First-principles data

Within PBEsol on r2SCAN geometries, the point defect Ta_{Si} in Rh1 Si1 [#62] (remark: not checked against measurements) is found to have a heat of solution of tantalum (references: bulk Ta and bulk Si) of 2.45 eV.
Within DD-PBE0 on r2SCAN geometries, an extra Au atom in amorphous Al2O3 (charge -1, Fermi level at mid-gap, mean over cells' lowest sites) (remark: not checked against measurements; a learned potential made the glass) is found to have a solution energy relative to a free gold atom of 0.67 eV.
Within DD-PBE0 on r2SCAN geometries, an extra Mo atom in amorphous sp²-bonded BN (+2 charge state, Fermi level at the middle of the gap, averaged over supercells using the most stable site in each) (remark: not checked against measurements; the glass is a bond-switching model; the glass settled further in some cells) is found to have a solution energy relative to a free molybdenum atom of -2.75 eV.
Bromine trapped by the hafnium vacancy in Hf1 N1 [#225] (Br adjacent to 6 N and 4 Hf, including the cost of creating the Hf vacancy, relative to gas-phase Br₂ and pure hafnium) was studied in r2SCAN+rVV10 on rescaled r2SCAN geometries (remark: not checked against measurements), where its solution energy E_sol excluding zero-point energy equals 6.29 eV and its solution energy with zero-point vibrational energy (ZPVE) evaluated at the r2SCAN level equals 6.32 eV.